DFT results

r2SCAN+rVV10 predicts that Cu2HgSiSe3S (No. 8) has a volume of 21 Å³/atom.